Computed values

## AlCsSe2 in C2/c
DFT-r2SCAN results
remark: without LO-TO splitting
ω_max(Γ): 441 1/cm

## Mg2AlTaO6 in R3
DFT-r2SCAN results
remark: without LO-TO splitting
ω_max(Γ): 780 1/cm

## Al2LaO6Y in R32
DFT-r2SCAN results
remark: without LO-TO splitting
ω_max(Γ): 767 1/cm